Calculated properties

LaY5As6 (0 1 0) (space group C2/m), 18.5 Å film / r2SCAN meta-GGA / surface energy: 1.5 J/m²
Zr6Al2P (space group P-62m), (10-10) surface, 6.5 Å film / DFT-LDA (remark: doubtful: it includes the strain energy of another functional's geometry) / surface energy: 2.0 J/m²
TiNb2Ru3 (space group P4/mmm), (110) surface, 10.7 Å film / HSE06 hybrid DFT (remark: doubtful: it includes the strain energy of another functional's geometry) / surface energy: 2.5 J/m²
YbPdPb (space group P-62m), (10-10) surface, 20.3 Å film / BEEF-vdW (remark: doubtful: it includes the strain energy of another functional's geometry) / surface energy: 0.8 J/m²
TaMo (1 1 0) (space group Pmmm), 11.7 Å film / r2SCAN+SOC (remark: doubtful: it includes the strain energy of another functional's geometry) / surface energy: 3.2 J/m²
AlNbO4 (space group C2/c), (010) surface, 10.1 Å film / HSE06 hybrid DFT / surface energy: 1.5 J/m²
sodium bismuthide (0001) (space group P-3c1), 14.4 Å film / r2SCAN+D4 / surface energy: 0.3 J/m²
CsRbIn2O2 (space group Cm), (010) surface, 5.3 Å film / HSE06 hybrid DFT (remark: doubtful: the cells may differ in a second way, such as a distortion that only some of them made, so their differences needn't come from the stated change) / surface energy: 0.2 J/m²